First-principles data

According to the Bethe-Salpeter equation for an X-ray absorption spectrum (on r²SCAN's bands), (SF3)(BF4) [P63mc] has a Bethe–Salpeter S 1s photoabsorption cross section at the lowest-energy peak of 1.49 Mb.